Simulation summary

- Fe + Ni system (two neutral atoms in free space), lowest unrestricted SCF solution located: scalar-relativistic CCSD(T) (remark: unlike r2SCAN's) difference between the numbers of majority- and minority-spin electrons at 2 Å 6
- Mg + Ta system (two neutral atoms in free space), lowest unrestricted SCF solution located: scalar-relativistic CCSD(T) (remark: unlike r2SCAN's) difference between the numbers of majority- and minority-spin electrons at 0.3 Å 1, difference between the numbers of majority- and minority-spin electrons at 0.6 Å 1, difference between the numbers of majority- and minority-spin electrons at 2.4 Å 3, difference between the numbers of majority- and minority-spin electrons at 2.6 Å 3
- pair of neutral Zr atoms in vacuum, lowest unrestricted SCF solution located: scalar-relativistic r²SCAN difference between the numbers of majority- and minority-spin electrons at 0.4 Å 2, difference between the numbers of majority- and minority-spin electrons at 0.45 Å 0.00, difference between the numbers of majority- and minority-spin electrons at 0.5 Å 0.00, difference between the numbers of majority- and minority-spin electrons at 0.6 Å 0.00, difference between the numbers of majority- and minority-spin electrons at 0.7 Å 0.00, difference between the numbers of majority- and minority-spin electrons at 0.8 Å 0.00
- an isolated pair of neutral Ge and Cs atoms, lowest electronic state found, spin-unrestricted: scalar-relativistic r²SCAN difference between the numbers of majority- and minority-spin electrons at 0.3 Å 3, difference between the numbers of majority- and minority-spin electrons at 0.35 Å 1, difference between the numbers of majority- and minority-spin electrons at 0.4 Å 3, difference between the numbers of majority- and minority-spin electrons at 0.45 Å 3, difference between the numbers of majority- and minority-spin electrons at 0.6 Å 5, difference between the numbers of majority- and minority-spin electrons at 0.7 Å 3
- Al + La system (two neutral atoms in free space), lowest unrestricted SCF solution located: scalar-relativistic PBE0 (remark: unlike r2SCAN's) difference between the numbers of majority- and minority-spin electrons at 0.25 Å 4
- an isolated pair of neutral B and Hf atoms, lowest electronic state found, spin-unrestricted: scalar-relativistic r²SCAN difference between the numbers of majority- and minority-spin electrons at 0.45 Å 1, difference between the numbers of majority- and minority-spin electrons at 0.5 Å 1, difference between the numbers of majority- and minority-spin electrons at 0.6 Å 1, difference between the numbers of majority- and minority-spin electrons at 0.7 Å 1, difference between the numbers of majority- and minority-spin electrons at 0.8 Å 1, difference between the numbers of majority- and minority-spin electrons at 0.9 Å 1
- Cu + La system (two neutral atoms in free space), lowest unrestricted SCF solution located: scalar-relativistic CCSD(T) (remark: unlike r2SCAN's) difference between the numbers of majority- and minority-spin electrons at 2.2 Å 0.00
- Se + Mo system (two neutral atoms in free space), lowest unrestricted SCF solution located: scalar-relativistic MP2 (remark: unlike r2SCAN's) difference between the numbers of majority- and minority-spin electrons at 1.4 Å 2, difference between the numbers of majority- and minority-spin electrons at 1.5 Å 2, difference between the numbers of majority- and minority-spin electrons at 1.6 Å 2, difference between the numbers of majority- and minority-spin electrons at 1.8 Å 2
- O + Ge system (two neutral atoms in free space), lowest unrestricted SCF solution located: scalar-relativistic r²SCAN difference between the numbers of majority- and minority-spin electrons at 0.15 Å 2, difference between the numbers of majority- and minority-spin electrons at 0.2 Å 2, difference between the numbers of majority- and minority-spin electrons at 0.25 Å 2, difference between the numbers of majority- and minority-spin electrons at 0.3 Å 0.00, difference between the numbers of majority- and minority-spin electrons at 0.35 Å 0.00, difference between the numbers of majority- and minority-spin electrons at 0.4 Å 0.00
- an isolated pair of neutral K and Ni atoms, lowest electronic state found, spin-unrestricted: scalar-relativistic Hartree-Fock (remark: unlike r2SCAN's) difference between the numbers of majority- and minority-spin electrons at 0.25 Å 3, difference between the numbers of majority- and minority-spin electrons at 0.35 Å 3, difference between the numbers of majority- and minority-spin electrons at 0.4 Å 3
- Mo + W system (two neutral atoms in free space), lowest unrestricted SCF solution located: scalar-relativistic r²SCAN (remark: spin-contaminated, so the true ground state's may differ) difference between the numbers of majority- and minority-spin electrons at 1.4 Å 0.00, difference between the numbers of majority- and minority-spin electrons at 2 Å 0.00
- Y + Ag system (two neutral atoms in free space), lowest unrestricted SCF solution located: scalar-relativistic PBE0 (remark: unlike r2SCAN's) difference between the numbers of majority- and minority-spin electrons at 0.5 Å 2
- an isolated pair of neutral Se and Pd atoms, lowest electronic state found, spin-unrestricted: scalar-relativistic Hartree-Fock (remark: unlike r2SCAN's) difference between the numbers of majority- and minority-spin electrons at 0.3 Å 2, difference between the numbers of majority- and minority-spin electrons at 0.4 Å 0.00, difference between the numbers of majority- and minority-spin electrons at 1 Å 0.00
- Mo + Tl system (two neutral atoms in free space), lowest unrestricted SCF solution located: scalar-relativistic ωB97M-V (remark: unlike r2SCAN's) difference between the numbers of majority- and minority-spin electrons at 1.5 Å 1, difference between the numbers of majority- and minority-spin electrons at 2 Å 3
- Rh + Ag system (two neutral atoms in free space), lowest unrestricted SCF solution located: scalar-relativistic MP2 (remark: unlike r2SCAN's) difference between the numbers of majority- and minority-spin electrons at 1.2 Å 0.00
- Tc + Sb system (two neutral atoms in free space), lowest unrestricted SCF solution located: scalar-relativistic LDA (remark: unlike r2SCAN's) difference between the numbers of majority- and minority-spin electrons at 1.1 Å 0.00, difference between the numbers of majority- and minority-spin electrons at 1.2 Å 0.00, difference between the numbers of majority- and minority-spin electrons at 2.2 Å 2
- V + Hg system (two neutral atoms in free space), lowest unrestricted SCF solution located: scalar-relativistic r²SCAN difference between the numbers of majority- and minority-spin electrons at 1.3 Å 5, difference between the numbers of majority- and minority-spin electrons at 1.4 Å 5, difference between the numbers of majority- and minority-spin electrons at 1.5 Å 5, difference between the numbers of majority- and minority-spin electrons at 1.6 Å 5, difference between the numbers of majority- and minority-spin electrons at 1.8 Å 5, difference between the numbers of majority- and minority-spin electrons at 2 Å 5
- Na + K system (two neutral atoms in free space), lowest unrestricted SCF solution located: scalar-relativistic r²SCAN difference between the numbers of majority- and minority-spin electrons at 1 Å 0.00, difference between the numbers of majority- and minority-spin electrons at 1.1 Å 0.00, difference between the numbers of majority- and minority-spin electrons at 1.2 Å 0.00, difference between the numbers of majority- and minority-spin electrons at 1.3 Å 0.00, difference between the numbers of majority- and minority-spin electrons at 1.4 Å 0.00, difference between the numbers of majority- and minority-spin electrons at 1.5 Å 0.00
- an isolated pair of neutral S and Bi atoms, lowest electronic state found, spin-unrestricted: scalar-relativistic CCSD(T) (remark: unlike r2SCAN's) difference between the numbers of majority- and minority-spin electrons at 0.6 Å 1
- B + Na system (two neutral atoms in free space), lowest unrestricted SCF solution located: scalar-relativistic r²SCAN difference between the numbers of majority- and minority-spin electrons at 0.05 Å 2, difference between the numbers of majority- and minority-spin electrons at 0.07 Å 2, difference between the numbers of majority- and minority-spin electrons at 0.1 Å 2, difference between the numbers of majority- and minority-spin electrons at 0.125 Å 2, difference between the numbers of majority- and minority-spin electrons at 0.15 Å 2, difference between the numbers of majority- and minority-spin electrons at 0.2 Å 2
- Mg + Ti system (two neutral atoms in free space), lowest unrestricted SCF solution located: scalar-relativistic r²SCAN difference between the numbers of majority- and minority-spin electrons at 1 Å 4, difference between the numbers of majority- and minority-spin electrons at 1.1 Å 4, difference between the numbers of majority- and minority-spin electrons at 1.2 Å 4, difference between the numbers of majority- and minority-spin electrons at 1.5 Å 4, difference between the numbers of majority- and minority-spin electrons at 1.6 Å 4, difference between the numbers of majority- and minority-spin electrons at 2 Å 4
- Fe + Sr system (two neutral atoms in free space), lowest unrestricted SCF solution located: scalar-relativistic r²SCAN (remark: spin-contaminated, so the true ground state's may differ) difference between the numbers of majority- and minority-spin electrons at 0.6 Å 0.00, difference between the numbers of majority- and minority-spin electrons at 0.7 Å 0.00, difference between the numbers of majority- and minority-spin electrons at 2 Å 2, difference between the numbers of majority- and minority-spin electrons at 2.2 Å 2
- Ti + Ba system (two neutral atoms in free space), lowest unrestricted SCF solution located: scalar-relativistic r²SCAN difference between the numbers of majority- and minority-spin electrons at 0.3 Å 0.00, difference between the numbers of majority- and minority-spin electrons at 0.35 Å 2, difference between the numbers of majority- and minority-spin electrons at 0.4 Å 2, difference between the numbers of majority- and minority-spin electrons at 0.5 Å 2, difference between the numbers of majority- and minority-spin electrons at 0.6 Å 2, difference between the numbers of majority- and minority-spin electrons at 0.7 Å 0.00
- Nb + Re system (two neutral atoms in free space), lowest unrestricted SCF solution located: scalar-relativistic r²SCAN (remark: spin-contaminated, so the true ground state's may differ) difference between the numbers of majority- and minority-spin electrons at 1.4 Å 0.00, difference between the numbers of majority- and minority-spin electrons at 2 Å 0.00